Computed values

Task: estimate the HSE06 result for Hf2PdH2(101) (I4/mmm, No. 139) (12.2 Å thick) (remark: doubtful: it includes the strain energy of another functional's geometry).
Answer: surface energy per unit area 1.91 J/m^2

Task: estimate the r2SCAN+rVV10 result for the (110) surface of SnTe3 (P4/mmm) (18.9 Å film) (remark: doubtful).
Answer: work function 4.46 eV